Simulation summary

C54 TiSi$_{2}$, Mg$_{Si}$, 1 out of 24
functional: r2SCAN meta-GGA
energy of substitution: 1.58 eV